formula	space group	functional	remark	E_f [eV atom⁻¹]	expt.
LaAlTa₂S₈	C2, monoclinic	r2SCAN	-	-1.27	-
AlVSe₄	I4̄, tetragonal	PET-OMAD-S+D3(BJ) (machine-learned potential)	-	-0.42	-
CrTiZrN₃	Imm2, orthorhombic	SevenNet-0 (machine-learned potential)	-	-1.26	-
Ti₅SnN₆	C2/m, monoclinic	PET-OMat-S (machine-learned potential)	-	-1.21	-
Nb₃Co₃GeSi₂	P6̄, hexagonal	PBE	doubtful: it includes the strain energy of another functional's geometry	-0.50	-
NbMoSe₃Te	P3m1, trigonal	r²SCAN+rVV10	-	-0.71	-
ordered W₀.₂₅Mo₀.₇₅Co	P6̄m2, hexagonal	MACE-MPA-0 (machine-learned potential)	-	0.23	-
AgP₂SbSe₆	C2, monoclinic	PBE+D3(BJ)	-	-0.12	-
Sn₂SiC	P6̄m2, hexagonal	MS2	doubtful: it includes the strain energy of another functional's geometry	1.95	-
Hf₂ZrCrN₄	Pmm2, orthorhombic	PBEsol	doubtful: it includes the strain energy of another functional's geometry	-1.56	-
PtReS₄	P2/m, monoclinic	rev-vdW-DF2	-	-0.34	-
antimony tetroxide (SbO₂)	P4₂/mnm, tetragonal	SevenNet-0 (machine-learned potential)	-	-1.27	Sb2O4 (phase not stated): formation enthalpy = -908.12 kJ/mol (298 K)
Ga₃SbAs₂	P3m1, trigonal	PET-OMAD-S (machine-learned potential)	-	-0.22	-
V₂Se₅	I4/mmm, tetragonal	RPBE	doubtful: it includes the strain energy of another functional's geometry	-0.16	-
Li₄Mn₃ZnO₈	C2/m, monoclinic	PBE+U	-	-2.08	-
PbSi₂C₃	P3m1, trigonal	PET-OMAD-S+D3(BJ) (machine-learned potential)	-	0.51	-
YTaO₂S₂	R3̄m, rhombohedral	r2SCAN	doubtful: it includes the strain energy of another functional's geometry	-2.18	-
Nb₃Ga₂	P4/mbm, tetragonal	LDA	doubtful: it includes the strain energy of another functional's geometry	-0.41	-
PtCuAl	Imm2, orthorhombic	PET-OMat-S (machine-learned potential)	-	-0.60	-
Rb₂TlCrF₆	Fm3̄m, cubic	PBE+U	-	-2.89	-
ordered TaS₀.₅Se₁.₅	Cm, monoclinic	TPSS	doubtful: it includes the strain energy of another functional's geometry	-0.87	-
Na₂BiSbO₆	R3, rhombohedral	PBE	-	-1.32	-
Ca₃AsI₃	Pm3̄m, cubic	LDA	doubtful: it includes the strain energy of another functional's geometry	-1.72	-
cubic cesium lead bromide	Pm3̄m, cubic	WC	doubtful: it includes the strain energy of another functional's geometry	-1.38	-